{"compound": "Sc₂ZnSi₂", "space_group": "C2/m", "method": "r²SCAN", "ρ_ph(300 K) along the best-conducting direction (r2SCAN, SOC-corrected where applicable) [μΩ cm]": 48.39}
{"compound": "G-phase Mg₆Ni₁₆Ge₇", "method": "r²SCAN", "ρ_ph(300 K) along the best-conducting direction (r2SCAN, SOC-corrected where applicable) [μΩ cm]": 63.46}
{"compound": "beta1-NiZn", "space_group": "P4/mmm", "system": "spin-orbit: if heavy", "method": "r²SCAN", "ρ_ph(300 K) along the best-conducting direction (r2SCAN, SOC-corrected where applicable) [μΩ cm]": 2.51, "r2SCAN electrical resistivity anisotropy ratio (max/min, including any SOC correction)": 1.97, "electrical resistivity due to phonon scattering at 77 K in the Ziman approximation, using r2SCAN with any correction for spin-orbit interaction [μΩ cm]": 0.58, "d ln ρ_e-ph/dT at T = 300 K (r2SCAN, SOC-corrected where applicable) [% per K]": 0.362, "Drude relaxation time at 300 K (r2SCAN, with any spin-orbit correction) [fs]": 31.4, "unscreened plasma frequency (r2SCAN, spin-orbit corrected where applicable) [eV]": 6.47}
{"compound": "BaNi₂Ge", "space_group": "Pmmn", "method": "r²SCAN", "ρ_ph(300 K) along the best-conducting direction (r2SCAN, SOC-corrected where applicable) [μΩ cm]": 11.75}
{"compound": "ScNbRu₂", "space_group": "Fm3̄m", "method": "r²SCAN", "ρ_ph(300 K) along the best-conducting direction (r2SCAN, SOC-corrected where applicable) [μΩ cm]": 8.65}
{"compound": "Sc₅Si₃", "space_group": "P6₃/mcm", "method": "r²SCAN", "ρ_ph(300 K) along the best-conducting direction (r2SCAN, SOC-corrected where applicable) [μΩ cm]": 87.27}
{"compound": "Ca₃Rh₄Ga₄", "space_group": "I4̄3m", "method": "r²SCAN", "ρ_ph(300 K) along the best-conducting direction (r2SCAN, SOC-corrected where applicable) [μΩ cm]": 72.24}
{"compound": "rock-salt indium arsenide", "space_group": "Fm3̄m", "method": "r²SCAN", "ρ_ph(300 K) along the best-conducting direction (r2SCAN, SOC-corrected where applicable) [μΩ cm]": 33.95}
{"compound": "Ca₃ErPd₄", "space_group": "Im3̄m", "system": "spin-orbit: if heavy", "method": "r²SCAN", "ρ_ph(300 K) along the best-conducting direction (r2SCAN, SOC-corrected where applicable) [μΩ cm]": 8.37, "r2SCAN electrical resistivity anisotropy ratio (max/min, including any SOC correction)": 1.00, "electrical resistivity due to phonon scattering at 77 K in the Ziman approximation, using r2SCAN with any correction for spin-orbit interaction [μΩ cm]": 1.82, "d ln ρ_e-ph/dT at T = 300 K (r2SCAN, SOC-corrected where applicable) [% per K]": 0.343, "Drude relaxation time at 300 K (r2SCAN, with any spin-orbit correction) [fs]": 26.3, "intraband plasma energy at the r2SCAN level [eV]": 4.72}
{"compound": "CaNi₃Zn₂", "space_group": "P6/mmm", "method": "r²SCAN", "ρ_ph(300 K) along the best-conducting direction (r2SCAN, SOC-corrected where applicable) [μΩ cm]": 5.29}
{"compound": "MoNi4", "space_group": "I4/m", "method": "r²SCAN", "ρ_ph(300 K) along the best-conducting direction (r2SCAN, SOC-corrected where applicable) [μΩ cm]": 26.51}
{"compound": "B2 TiRu", "space_group": "Pm3̄m", "system": "spin-orbit: if heavy", "method": "r²SCAN", "ρ_ph(300 K) along the best-conducting direction (r2SCAN, SOC-corrected where applicable) [μΩ cm]": 5.27, "r2SCAN electrical resistivity anisotropy ratio (max/min, including any SOC correction)": 1.00, "electrical resistivity due to phonon scattering at 77 K in the Ziman approximation, using r2SCAN with any correction for spin-orbit interaction [μΩ cm]": 0.47, "relative temperature coefficient of the electron-phonon resistivity, d(ln ρ)/dT, at 300 K [% per K]": 0.398, "Drude relaxation time at 300 K (r2SCAN, with any spin-orbit correction) [fs]": 41.6, "unscreened plasma frequency (r2SCAN, spin-orbit corrected where applicable) [eV]": 4.73}